We ran r2SCAN meta-GGA on La₄ZnAl₃ [P4/mmm] and found that its L* is 82, its colour parameter a* is -1, its b* is -6 and its C*ab is 6.

When Pd₂Ag [C2/m] is calculated with r2SCAN meta-GGA, the R(450 nm) is 55 %, the R(550 nm) is 59 %, the R(633 nm) is 61 % and the R(650 nm) is 61 %.